Computed values

crystal, space group, method, result
Ba5Mg18Si13, P-62m, r²SCAN, ρ × λ (worst axis) 526 ×10⁻¹⁶ Ω m²
AcMg₄In₂, R3̄m, r²SCAN, ρ × λ (worst axis) 25.8 ×10⁻¹⁶ Ω m²
V₃Rh₇, C2/m, r²SCAN, ρ × λ (worst axis) 16.6 ×10⁻¹⁶ Ω m²
K₃AuI, P2₁/m, r²SCAN+rVV10, ρ × λ (worst axis) 300 ×10⁻¹⁶ Ω m²
Fe₁₄GaSi, P4/mmm, r²SCAN, ρ × λ (worst axis) 21.8 ×10⁻¹⁶ Ω m²; spin polarization of the current 56 %
Y₅Ru₄Ag, P4/mmm, r²SCAN, ρ × λ (worst axis) 14.4 ×10⁻¹⁶ Ω m²
Pd8Se, P-62m, r²SCAN, ρ × λ (worst axis) 24.3 ×10⁻¹⁶ Ω m²; spin polarization of the current -6 %
Ba₂Sr₂In₃, R3̄m, r²SCAN, ρ × λ (worst axis) 71.0 ×10⁻¹⁶ Ω m²; spin polarization of the current -98 %
YFeRh₄Ga₂, P4/mmm, r²SCAN, ρ × λ (worst axis) 39.1 ×10⁻¹⁶ Ω m²; spin polarization of the current 49 %
Zr₄AgC₃, P6₃/mmc, r²SCAN, ρ × λ (worst axis) 36.2 ×10⁻¹⁶ Ω m²; spin polarization of the current 7 %
LaFe₄Zn₈, I4/mmm, r²SCAN, ρ × λ (worst axis) 24.7 ×10⁻¹⁶ Ω m²
Sc₄MgCu₅, P4/mmm, r²SCAN, ρ × λ (worst axis) 12.2 ×10⁻¹⁶ Ω m²
Sc₂MgPd₄In, P4/mmm, r²SCAN, ρ × λ (worst axis) 10.4 ×10⁻¹⁶ Ω m²
Na₂CeHfSe₄, P2/m, r²SCAN+rVV10, ρ × λ (worst axis) 231 ×10⁻¹⁶ Ω m²
Ti4C, R-3m, r²SCAN, ρ × λ (worst axis) 25.1 ×10⁻¹⁶ Ω m²
YSc₂ZrN₄, P2/m, r²SCAN, ρ × λ (worst axis) 18.8 ×10⁻¹⁶ Ω m²